Task: estimate the r2SCAN+rVV10 result for MeCpPtMe3/Al(111), bare surface (coverage 0.91 per nm², intact) (remark: at best metastable, as a reacted form is lower in r2SCAN+rVV10).
Answer: work function change upon adsorption -0.11 eV